First-principles data

formula	space group	case	theory	remark	result
Ti2Rh2Co2ZnAl	P-4m2	-	SevenNet-0 (machine-learned potential)	-	volume per atom 13.5 Å3/atom
BaSrBi4O12	C2/m	biaxially strained by +0.8% in the (001) plane	r²SCAN	doubtful	reciprocal of the direction-averaged inverse hole effective mass 4.230 m_0
Rh5CuGa4	P4/mmm	-	r²SCAN	-	density of states within about 0.2 eV of the Fermi energy 0.306 states/eV per atom
Y2Cu2In	P4/mbm	-	HSE06	-	calculated band gap 0.00 eV